Computed values

According to PBEsol, the band of the Ge-Si stretch of SiH3 bonded to Ge (mixed with the motion of the slab's own bonds; one mode per cell) at the reacting site after the step Si2H6(g) → SiH3* + SiH3* (at the two atoms of one dimer (bare Si and bare Ge)) on otherwise hydrogen-saturated 2×1 silicon (001) surface (in-plane cell area of 2.4 nm²) (remark: not checked against measurements; the product may have lower forms; rough, from few k-points) has an infrared band strength per cell, summed over the two in-plane axes of 0.1 km/mol.
According to PBEsol, the band of the Si-N stretch of NH2 bonded to Si (mixed with the motion of the slab's own bonds; one mode per cell) at the reacting site after the step N-H* + Hf(NEtMe)4 → N-Hf(NEtMe)3* + HNEtMe on α-cristobalite SiO2(101) with 4.9 NH2 per nm² (1.6 nm² cell) (remark: not checked against measurements; one of several forms of this termination; the product may have lower forms) has an IR intensity per cell with the field normal to the surface of 3.5 km/mol.
According to rev-vdW-DF2, the band of the C-H stretch of CH3 bonded to C (the highest in wavenumber of 3 such; one mode per cell) at the reacting site after the step Hf(NEtMe)4 → Hf(NEtMe)3* + NEtMe* on clean β-Si3N4(0001) surface (in-plane cell area of 1.5 nm²) (remark: not checked against measurements; the product may have lower forms) has an IR intensity per cell with the field normal to the surface of 0.1 km/mol.
At the PBEsol level, the band of the Ru-O stretch of O bonded to Mo and Ru (the lower in wavenumber of 2 such; one mode per cell) at the reacting site after the step MoO2Cl2 → MoO2Cl* + Cl* on bare (0001)-oriented Ru (in-plane cell area of 1.0 nm²) (remark: not checked against measurements; the product may have lower forms) shows an IR intensity per cell with the field normal to the surface of 4.7 km/mol.
According to PBEsol, the band of the bend of OH bonded to two Al and Hf (the higher in wavenumber of 2 such; 2 modes per cell) at the reacting site after the step O-H* + HfCl4 → O-HfCl3* + HCl on hydroxylated α-Al2O3(0001) slab bearing 15.3 bridging OH per square nanometer of surface (in-plane cell area of 1.4 nm²) (remark: not checked against measurements; the product may have lower forms) has an IR intensity per cell with the field normal to the surface of 97 km/mol.